formula	space group	case	method	density of states within about 0.4 eV of the Fermi level [states/eV per atom]
A15 V3Sn	Pm-3n	Ti substituting for Sn, 12.5% Ti	DFT-PBEsol	1.283
MgW2O6	Pmn21	-	DFT-r2SCAN	0.334